{"compound": "Ta4C3P", "space_group": "No. 166", "method": "HSE06", "ΔH_f [eV atom⁻¹]": -0.70}
{"compound": "ZrTeS2", "space_group": "No. 6", "method": "r²SCAN+D3(BJ)", "ΔH_f [eV atom⁻¹]": -1.20}
{"compound": "Cs4CrGeBr12", "space_group": "R-3m", "method": "r²SCAN+rVV10", "remark": "doubtful: it includes the strain energy of another functional's geometry", "ΔH_f [eV atom⁻¹]": -1.56}
{"compound": "Ba2Al2O5", "space_group": "No. 123", "method": "r2SCAN", "remark": "doubtful: two programs disagree under PBEsol", "ΔH_f [eV atom⁻¹]": -3.08}